formula	space group	case	functional	remark	IP [eV]
BaSrLuH₇ (barium strontium lutetium hydride)	C2/c	(100) surface plane	DFT-r2SCAN	-	4.28
Be2GaGeSiN5	C222	(101) surface	DFT-r2SCAN	-	5.96
VO[BO2F(OH)]	P212121	(100) surface	r2SCAN+U+rVV10	-	7.68
BaCs$_{2}$SiO$_{4}$	C2/m	(11$\bar{1}$) face	DFT-r2SCAN	-	3.28
orthorhombic ZnCu$_{2}$GeS$_{4}$	-	(010) face	DFT-r2SCAN	-	5.06
Na$_{2}$AgAs (sodium silver arsenide)	Cmcm	(100) face	r2SCAN+rVV10	-	2.77
La$_{2}$O$_{3}$ (lanthanum oxide)	P4$_{2}$/nmc	(101) face	DFT-r2SCAN	-	4.84
hexagonal Sm$_{2}$O$_{3}$	P$\bar{3}$m1	(0001) face	DFT-r2SCAN	4f levels left out	6.28
AlSbO4	I41md	(100) surface	r2SCAN+rVV10	-	7.96
BaMgO$_{2}$ (barium magnesium oxide)	Cmcm	(130) face	DFT-r2SCAN	-	3.57
MgAs2O4	P42/mbc	(201) surface	DFT-r2SCAN	-	6.02
Y$_{4}$SrSi$_{3}$O$_{13}$	P2$_{1}$/m	(010) face	DFT-r2SCAN	-	5.48
GeOF$_{2}$	Pnma	(100) face	r2SCAN+rVV10	-	10.13
2H-AlCuO$_{2}$	P6$_{3}$/mmc	(10$\bar{1}$0) face	DFT-r2SCAN	-	4.82
V$_{2}$Mo$_{3}$O$_{12}$ (vanadium molybdenum oxide)	P2$_{1}$/c	(001) face	r2SCAN+rVV10	-	5.93
Be3TeSe2	Imm2	(100) surface	r2SCAN+rVV10	-	5.98